Simulation summary

Formula & Symmetry & Theory & Result \\
\hline
intermetallic ZrAuZnSn & Pmmm, #47 & HSEsol+SOC & calculated band gap 0.00 eV \\
Ti$_{6}$HfSiC$_{4}$ & P-6m2, #187 & PBEsol & frequency of the lowest Γ-point optical mode (negative values denote imaginary frequencies) 37.47 cm⁻¹; ab-plane electron-phonon resistivity at 300 K 22.29 μΩ cm; ρ$_{c}$ (phonon-limited, 300 K) 143.8 μΩ cm; EPC constant λ 0.306; electron mean free path (EMFP) at 300 K 8.707 nm \\